r2SCAN predicts that AlBN2 [P21] has a volume of 9.3 Å³ per atom. r2SCAN gives TaRu16Si15 [P4/mmm] a volume of 12.6 Å³ per atom.